{"compound": "hexagonal Co3SiGe", "space_group": "P-6m2, hexagonal", "system": "1/1 SL", "method": "PET-OMat-S (machine-learned potential)", "elastic constant C44 [GPa]": 38.87, "maximum phonon frequency at Γ (simulation cell) [cm-1]": 347.8, "Poisson's ratio νH in the Hill approximation": 0.355, "isotropic aggregate VP [km s⁻¹]": 5.837, "transverse wave speed cT in a polycrystalline solid [km s⁻¹]": 2.768, "ΘD (elastic) [K]": 399.2}
{"compound": "trigonal Mg3O2S", "space_group": "P-3m1, trigonal", "method": "SevenNet-l3i5 (machine-learned potential)", "elastic constant C44 [GPa]": 57.82}
{"compound": "rhombohedral HgGeO3", "space_group": "R-3c, rhombohedral", "method": "MACE-MPA-0 (machine-learned potential)", "elastic constant C44 [GPa]": 61.41, "maximum phonon frequency at Γ (simulation cell) [cm-1]": 605.1, "Poisson's ratio νH in the Hill approximation": 0.299, "isotropic aggregate VP [km s⁻¹]": 5.357, "transverse wave speed cT in a polycrystalline solid [km s⁻¹]": 2.866, "ΘD (elastic) [K]": 424.0}
{"compound": "tetragonal Ti2PdPtGeSi", "space_group": "P-4m2, tetragonal", "system": "2/2 SL", "method": "PET-MAD-S 1.6+D3(BJ) (machine-learned potential)", "elastic constant C44 [GPa]": 80.68, "Poisson's ratio νH in the Hill approximation": 0.321, "isotropic aggregate VP [km s⁻¹]": 5.460, "transverse wave speed cT in a polycrystalline solid [km s⁻¹]": 2.802, "ΘD (elastic) [K]": 364.9}
{"compound": "trigonal PdPtTe2Se2", "space_group": "P3m1, trigonal", "system": "1/1 SL", "method": "SevenNet-l3i5 (machine-learned potential)", "remark": "doubtful: it relaxed to a cell whose proportions differ from the given one's by over 8%", "elastic constant C44 [GPa]": 11.65, "Poisson's ratio νH in the Hill approximation": 0.331, "isotropic aggregate VP [km s⁻¹]": 2.403, "transverse wave speed cT in a polycrystalline solid [km s⁻¹]": 1.209, "ΘD (elastic) [K]": 139.5}
{"compound": "trigonal ordered ZrS0.5Se1.5", "space_group": "P3m1, trigonal", "method": "PBE+D3(BJ)", "elastic constant C44 [GPa]": 14.36, "Poisson's ratio νH in the Hill approximation": 0.211}
{"compound": "GeSSe", "space_group": "P3m1", "method": "DFT (LDA)", "elastic constant C44 [GPa]": 14.70, "maximum phonon frequency at Γ (simulation cell) [cm-1]": 349.9, "Poisson's ratio νH in the Hill approximation": 0.295}
{"compound": "trigonal HgZnSTe", "space_group": "P3m1, trigonal", "method": "Stillinger-Weber (force field)", "elastic constant C44 [GPa]": 21.65, "maximum phonon frequency at Γ (simulation cell) [cm-1]": 399.5}
{"compound": "CdHgZn2Te4", "space_group": "P3m1", "system": "1 + 1 superlattice", "method": "Stillinger-Weber (force field)", "elastic constant C44 [GPa]": 15.00}
{"compound": "trigonal lithium gallium selenide (LiGaSe2)", "space_group": "P-3m1, trigonal", "method": "PET-OMAD-S+D3(BJ) (machine-learned potential)", "elastic constant C44 [GPa]": 20.16, "maximum phonon frequency at Γ (simulation cell) [cm-1]": 337.0, "Poisson's ratio νH in the Hill approximation": 0.303, "isotropic aggregate VP [km s⁻¹]": 4.026, "transverse wave speed cT in a polycrystalline solid [km s⁻¹]": 2.140, "ΘD (elastic) [K]": 271.6}
{"compound": "rhombohedral La2CF", "space_group": "R-3m, rhombohedral", "method": "PET-MAD-S 1.6 (machine-learned potential)", "elastic constant C44 [GPa]": 50.34}
{"compound": "AlAsS2Se2", "space_group": "P-4", "method": "PET-MAD-S 1.6+D3(BJ) (machine-learned potential)", "elastic constant C44 [GPa]": 8.56, "maximum phonon frequency at Γ (simulation cell) [cm-1]": 482.2}
{"compound": "hexagonal WMoSe2S2", "space_group": "P-6m2, hexagonal", "system": "2/2 SL", "method": "MACE-MPA-0+D3(BJ) (machine-learned potential)", "elastic constant C44 [GPa]": 12.27, "maximum phonon frequency at Γ (simulation cell) [cm-1]": 424.5, "Poisson's ratio νH in the Hill approximation": 0.230}
{"compound": "tetragonal MgCdSi2P4", "space_group": "I-4, tetragonal", "method": "MACE-MPA-0 (machine-learned potential)", "elastic constant C44 [GPa]": 41.57, "maximum phonon frequency at Γ (simulation cell) [cm-1]": 414.9, "Poisson's ratio νH in the Hill approximation": 0.331, "isotropic aggregate VP [km s⁻¹]": 6.322, "transverse wave speed cT in a polycrystalline solid [km s⁻¹]": 3.179, "ΘD (elastic) [K]": 381.4}
{"compound": "tetragonal Ti2NiCu", "space_group": "P4/nmm, tetragonal", "method": "PET-OMat-S (machine-learned potential)", "elastic constant C44 [GPa]": 80.36, "maximum phonon frequency at Γ (simulation cell) [cm-1]": 298.0, "Poisson's ratio νH in the Hill approximation": 0.299, "isotropic aggregate VP [km s⁻¹]": 5.835, "transverse wave speed cT in a polycrystalline solid [km s⁻¹]": 3.123, "ΘD (elastic) [K]": 431.6}
{"compound": "trigonal GaSbAl2N2As2", "space_group": "P3m1, trigonal", "system": "1/1 SL", "method": "MACE-MPA-0 (machine-learned potential)", "elastic constant C44 [GPa]": 11.38}